| crystal | space group | system | method | remark | result | experiment |
|---|---|---|---|---|---|---|
| rock-salt GaP | Fm3̄m | - | BEEF-vdW | - | density of states within about 0.4 eV of the Fermi level 0.473 states/eV per atom | - |
| rhombohedral Ga₆AlSb₇ | R3 | - | r2SCAN | - | lattice constant a 11.49 Å; lattice constant c 10.63 Å | - |
| monoclinic IrBiSb(100) slab | P2₁/c | film thickness 12.2 Å | HSE06 | - | calculated band gap 0.00 eV | - |
| orthorhombic Pd₅Al₃ | Pbam | - | HISS | - | density of states within about 0.4 eV of the Fermi level 0.247 states/eV per atom | - |
| BaPdAs | - | (112̄0)-oriented slab, approximately 9 Å thick, with Ni on the outermost Pd sites | vdW-DF2 | - | work function 3.50 eV | - |
| Co3Si | P63/mmc | Al substituting for Si, 1 in 6 | HSE06 | doubtful: it includes the strain energy of another functional's geometry | substitution energy -9.57 eV | - |
| tetragonal ordered Mg₁.₅Cd₀.₅TaPd₉ | I4mm | - | HSE06 | doubtful: it includes the strain energy of another functional's geometry | energy of mixing from Mg2TaPd9 and Cd2TaPd9 in the P4/mmm structure 0.052 meV/atom | - |
| tetragonal FeGe₂ | I4/mcm | point defect In_Ge, 1 in every 16 substituted | PBEsol | - | density of states within about 0.4 eV of the Fermi level 0.549 states/eV per atom; spin polarisation near the Fermi level -30.00 %; largest spin moment on one atom 1.243 μB | - |
| Ti5Zn2Al | I4/mmm | (100) surface, 9.9 Å film | r²SCAN+D3(BJ) | doubtful: it includes the strain energy of another functional's geometry | surface energy 2.28 J/m² | - |
| trigonal ordered PtS₁.₆Se₀.₄ | P3̄m1 | point defect As_Se, 1 in every 6 substituted | HSE06+D3(BJ) | doubtful: it includes the strain energy of another functional's geometry | substitution energy 0.64 eV | - |
| trigonal Ba₃HfSn₂O₉ | P3̄m1 | point defect Na_Ba (site 2 of 2), 1 in every 9 substituted | r²SCAN+D3(BJ) | doubtful | net spin moment of the cell 1 μB | - |
| orthorhombic BaSrZrS₂Te₂ | Cmcm | - | HSE06 | - | mean distance from Sr to its 9 nearest neighbours 3.466 Å | - |
| orthorhombic BaCu₃O₄ | Cmmm | - | SOGGA | - | density of states within about 0.4 eV of the Fermi level 0.341 states/eV per atom; spin polarisation near the Fermi level 3.78 %; largest spin moment on one atom 0.156 μB | - |
| tetragonal K₂CdGeSe₄(100) slab | I4̄ | film thickness 3.8 Å | HSE06 | - | ionization potential 5.71 eV | - |
| tetragonal BaFeCoP₂ | I4̄m2 | - | PBEsol | - | elastic constant C33 137.8 GPa; elastic constant C44 60.25 GPa; Poisson's ratio (Hill average) 0.228; longitudinal speed of sound in a polycrystal 5.620 km/s; transverse speed of sound in a polycrystal 3.338 km/s; elastic Debye temperature 427.3 K | - |
| monoclinic ordered ZrS₁.₇₅Se₀.₂₅ | Cm | - | rVV10 | - | lowest optical phonon at the zone centre (negative if imaginary) 61.28 cm⁻¹ | - |
| orthorhombic LaZn₅Ga₂ | Immm | - | r2SCAN | - | energy of formation -0.33 eV per atom | - |
| monoclinic Ti₂V₂SiC₂ | C2/m | - | SG4 | doubtful: it includes the strain energy of another functional's geometry | energy of mixing from Ti2V2C3 and Ti2V2Si3 in the C2/m structure 184.6 meV/atom | - |
| trigonal ordered Ta₂.₅Nb₁.₅CN | P3m1 | - | r2SCAN | - | lattice constant a 3.113 Å; lattice constant c 19.57 Å | - |
| WPt3Ni | - | (010) film, about 14 Å thick (on the ordered crystal's own axes) | HSE06 | - | calculated band gap 0.00 eV | - |
| MoSi2-type Au₂Al | I4/mmm | point defect Pd_Al, 1 in every 9 substituted | HSE12s | - | density of states within about 0.4 eV of the Fermi level 0.222 states/eV per atom | - |
| InAl4PSb4 | I-4 | (100) surface, 14.4 Å film | TASK | - | ionization potential 5.14 eV | - |
| Zr3Zn3N | Fd-3m | Ti substituting for Zr, 1 in 12 | HSE06 | - | substitution energy 0.30 eV | - |
| monoclinic Fe₉Ge(010) slab | C2/m | film thickness 4.0 Å | HSE06 | doubtful: it includes the strain energy of another functional's geometry | surface energy 1.91 J/m² | - |
| rhombohedral BiRhF₆ | R3̄ | point defect Ru_Rh, 1 in every 4 substituted | PBEsol | doubtful | calculated widest gap near the Fermi level 0.401 eV | - |
| tetragonal Ba₃LaAu₄ | P4/mmm | point defect Pt_Au (8-fold site), 1 in every 16 substituted | PBEsol | - | density of states within about 0.4 eV of the Fermi level 0.712 states/eV per atom | - |
| high-pressure clinoenstatite (MgSiO3) | C2/c | Sb substituting for Si, 1 in 12 | PBE0 | doubtful | calculated widest gap near the Fermi level 2.606 eV | undoped MgSiO3 (enstatite, Pbca): band gap 8.8 eV (300 K, normal-incidence specular reflectance) |
| tetragonal CuAl₂O₄ | I4₁/amd | point defect P_Al, 1 in every 8 substituted | PBEsol | - | lattice constant a 5.702 Å; lattice constant c 8.072 Å; mean distance from the doped site to its 6 nearest neighbours 1.739 Å; change in volume per atom -0.474 % | - |
| tetragonal GdPt₂Si₂(100) slab | P4/nmm | film thickness 8.3 Å | BEEF-vdW | - | work function 4.44 eV | - |
| tetragonal TiPd₃ | I4/mmm | point defect V_Pd× (site 2 of 2), 32-atom supercell | r2SCAN | - | mean outward shift of the defect site's first shell of neighbours -0.050 Å; largest shift of a host atom 0.105 Å | - |
| tetragonal Cs₄RuO₄ | I4/m | point defect Br_O, 1 in every 16 substituted | Hartree-Fock | not the ground state | calculated gap between filled and empty levels 8.660 eV | - |
| trigonal Zr₈In₂C₃N₃ | P3̄m1 | - | vdW-DF3-opt1 | - | density of states within about 0.4 eV of the Fermi level 0.276 states/eV per atom | - |